DFT results

bare Co(0001), ordered monolayer of the carboxylic acid C12H25NO2 (R-COOH → RCOO* + ½ H2, R = 11-aminoundecyl), 3.81 molecules per nm², 1 per cell
functional: rev-vdW-DF2
remark: not checked against measurements; uncertain by about 0.2 μB
change in the ferromagnetic slab's spin moment on coating: -0.1 μB per molecule